Calculated properties

GGA-PBEsol gives the band of the symmetric Hf-O stretch of O bonded to two Hf (mixed with the skeletal bend at Hf bonded to three Cl and two O; one mode per cell) at the reacting site after the step Hf-O-H* + HfCl4 → Hf-O-HfCl3* + HCl (earlier: HfCl4 binds at O-H and loses Cl as HCl, then H2O replaces the grafted group's Cl with OH, releasing HCl (three times)) on α-cristobalite SiO₂(101) with a single-silanol density of 4.9 nm⁻² (slab model with a cell area of 1.6 nm²) (remark: the product may have lower forms) a mean bond distance of the stretching bonds of 1.954 Å.
GGA-PBEsol gives the band of the N-C stretch of CH2 bonded to C and N (mixed with the N-C stretch of CH3 bonded to N; skeletal bend at Hf bonded to five N; one mode per cell) at the reacting site after the step N-H* + Hf(NEtMe)4 → N-Hf(NEtMe)3* + HNEtMe on AlN(101̄0) with all Al on-top sites singly occupied by NH₂ and all N on-top sites by H (slab model with a cell area of 0.9 nm²) (remark: the product may have lower forms) a mean bond distance of the stretching bonds of 1.448 Å.